Q: What does DFT (r2SCAN) give for a neutral As interstitial in BeAs2 in P21/c (48-atom cell)?
A: The largest shift of a host atom is 0.919 Å.

Q: What does HISS give for a Cl substitutional on B in YB in R-3m (1 of 14 replaced)?
A: The density of states within about 0.4 eV of the Fermi level is 0.422 states/eV per atom.

Task: estimate the optB88-vdW result for Sc₃GaN₄(010) surface in C2/m (slab thickness = 7.8 Å).
Answer: electron affinity 2.85 eV

Q: What does DFT-PBEsol give for S substituting for O in a sheet of NiO2 (1 in 24)?
A: The theoretical widest gap near the Fermi level is 1.163 eV and the theoretical gap between filled and empty levels is 1.163 eV.

Q: What does N12 give for an In substitutional on Bi (next to 1 Bi, 6 Ca and 1 Zn) in Ca₂Zn₂Bi₃ in P-1 (1 of 12 replaced) (remark: doubtful: it includes the strain energy of another functional's geometry)?
A: The substitution energy is 0.60 eV.

Task: estimate the rev-vdW-DF2 result for an ultrathin sheet of Hf₂ZrTaSe₈ in Pm (thickness of 2 layers).
Answer: work function 5.26 eV

Task: estimate the r²SCAN+rVV10 result for a Cu substitutional on Ag in Mg₂NiAg in Fm-3m (1 of 8 replaced).
Answer: density of states within about 0.4 eV of the Fermi level 0.406 states/eV per atom

Task: estimate the hybrid DFT (HSE06) result for a neutral Sr vacancy (9-fold site) in Sr₃Cu₂Ge₃ in Cmcm (32-atom host supercell).
Answer: density of states within about 0.4 eV of the Fermi level 0.372 states/eV per atom